First-principles data

G0W0@ωB97X-D3(BJ)//ωB97X-D3(BJ) gives gaseous S(OMe)2 (name: dimethoxosulfur) an electron binding energy of occupied level 1, numbered downward from the highest with degenerate levels taken together of 8.8 eV, an electron binding energy of occupied level 2, numbered downward from the highest with degenerate levels taken together of 11.3 eV, an electron binding energy of occupied level 3, numbered downward from the highest with degenerate levels taken together of 11.3 eV, an electron binding energy of occupied level 4, numbered downward from the highest with degenerate levels taken together of 13.2 eV, an electron binding energy of occupied level 5, numbered downward from the highest with degenerate levels taken together of 14.6 eV and an electron binding energy of occupied level 6, numbered downward from the highest with degenerate levels taken together of 15.7 eV.